Computed values

Compound & Space group & Case & Theory & Remark & Result \\
\hline
Rb3KTe2 & P-4m2 & - & PBEsol+D3 & doubtful & hole mass (harmonic mean over directions) 2.132 m_e \\
stannite Cu2CdGeSe4 & I-42m & - & AM05 & - & volume 23.2 Å³ per atom \\
Ca2Ag & I4/mcm & - & PBEsol & - & resistivity times mean free path, ρλ (in the basal plane) 14.47 10⁻¹⁶ Ω m²; resistivity times mean free path, ρλ (along c) 15.56 10⁻¹⁶ Ω m²; Poisson's ratio (Hill average) 0.314; longitudinal speed of sound in a polycrystal 3.771 km/s; transverse speed of sound in a polycrystal 1.965 km/s; elastic Debye temperature 211.3 K \\
Sn2Pt2S6TeSe & Cm, monoclinic & - & r2SCAN+rVV10 & - & volume 22.6 Å³ per atom \\
ScZrIn & P63/mmc, hexagonal & - & PBEsol & - & volume 21.8 Å³ per atom \\
LaAu2Zn2 & I4/mmm & +1% uniaxial strain along [001] & r2SCAN & - & calculated band gap 0.00 eV \\
Ca2NiAuIn4 & Amm2, orthorhombic & - & MACE-MPA-0 (machine-learned potential) & - & volume 23.2 Å³ per atom \\
Co4ZrTaSi4 & Cmmm, orthorhombic & -1.6% biaxial strain in the (001) plane & r2SCAN & - & lowest optical phonon at the zone centre (negative if imaginary) 101.8 cm⁻¹ \\